Calculations on 2H-MoSSe (P6$_3$mc) with LAK (remark: doubtful: it includes the strain energy of another functional's geometry) yield a formation energy of -0.52 eV/atom. With PET-OMat-S (machine-learned potential), we obtain for MgZr4N5 (I4/m) (remark: without LO-TO splitting) a highest zone-center phonon frequency of 517 cm-1. Calculations on In3GaAs2Sb2 (Pmm2) with N12 (remark: without LO-TO splitting) yield a highest zone-center phonon frequency of 222 cm-1. Calculations on CoPb$_8$ (P$\bar{6}$2m) with PET-OMat-S (machine-learned potential) (remark: without LO-TO splitting) yield a highest zone-center phonon frequency of 135 cm-1. Calculations on Ti$_2$W$_3$Ni (C2) (P = 2 GPa) with PBEsol yield a volume of 15.0 Å³/atom. Calculations on Zr$_4$Au$_4$AlGa$_3$ (P$\bar{4}$3m) (+1% strain applied along the [001] axis) with PBEsol yield a calculated smallest direct gap of 0.520 eV. With SG4, we obtain for La$_2$AsBi (Fd$\bar{3}$m) (remark: doubtful: it includes the strain energy of another functional's geometry) an energy relative to the R-3m order of 0.479 meV/atom. Calculations on Y$_5$ScNi$_2$Zn$_4$ (C2/m) (+3% equibiaxial strain in (001)) with r2SCAN yield a volume of 21.5 Å³/atom. With TASK, we obtain for La$_4$Ru$_4$AlGa (C2) (+1.2% equibiaxial strain in (100)) a density of states within about 0.2 eV of the Fermi level of 0.383 states/eV per atom. Calculations on BaSiV$_2$O$_8$ (P$\bar{3}$m1) with HSE12 yield a calculated smallest direct gap of 4.941 eV. With rSCAN, we obtain for HfMn$_3$Ga$_8$ (P3m1) a net magnetic moment of 0.93 μB/atom. With PBEsol, we obtain for CaYCo$_2$Ga (Imm2) a density of states within about 0.2 eV of the Fermi level of 0.857 states/eV per atom, a shear modulus (Hill average) of 36.70 GPa, a Young's modulus (Hill average) of 96.87 GPa, a Poisson's ratio (Hill average) of 0.320, a longitudinal speed of sound in a polycrystal of 4.839 km/s and a transverse speed of sound in a polycrystal of 2.492 km/s.